Simulation summary

At the ωB97M-V/SMD//B3LYP-D4 with no outer waters level, the aqueous half-reaction [Pt(OH)5(H2O)]⁻ + 2 H⁺ + 2 e⁻ ⇌ [Pt(OH)3(H2O)]⁻ + 2 H2O (remark: this method missed its lab check; the method's mean absolute error on like measurements is 0.49 V) shows a standard reduction potential vs. SHE of 0.93 V.

According to ωB97M-V/SMD//B3LYP-D4 with no outer waters and a literature proton hydration energy, the aqueous half-reaction [Ce(H2O)9]⁴⁺ + e⁻ ⇌ [Ce(H2O)8]³⁺ + H2O (remark: this method missed its lab check; the method's mean absolute error on like measurements is 0.49 V) has a standard reduction potential vs. SHE of 2.92 V.

At the PBE0-D3(BJ)/SMD//B3LYP-D4 with 12 explicit outer waters level, the aqueous half-reaction [Ru(C2H3N3)(H2O)5]³⁺ + e⁻ ⇌ [Ru(C2H3N3)(H2O)5]²⁺ (ligand, in any protonation state: 1,2,4-triazole) (remark: the method's mean absolute error on like measurements is 0.19 V) shows a standard reduction potential vs. SHE of 0.26 V.

According to PBE0-D3(BJ)/SMD//B3LYP-D4 with 12 explicit outer waters, the aqueous half-reaction [WO(OH)4(H2O)]⁻ + H⁺ + e⁻ ⇌ [W(OH)5(H2O)]⁻ (remark: the method's mean absolute error on like measurements is 0.19 V) has a standard reduction potential vs. SHE of -0.97 V.